corundum (Al2O3), Zn substituting for Al paired with Y substituting for Al, charge state 0, total spin 1/2, approximate point group C1 | PBEsol on HSE06 geometries | total net spin on aluminum atoms: -0.01 electrons | total net spin on oxygen atoms: 0.96 electrons | total net spin on yttrium atoms: 0.01 electrons | total net spin on zinc atoms: 0.04 electrons
wurtzite AlN (space group P63mc), B on Al's site next to Ca on Al's site, charge 0, spin 1/2, about Cs symmetry | r2SCAN on HSE06 geometries | total net spin on aluminum atoms: 0.00 electrons | total net spin on boron atoms: 0.00 electrons | total net spin on calcium atoms: 0.00 electrons | total net spin on nitrogen atoms: 1.00 electrons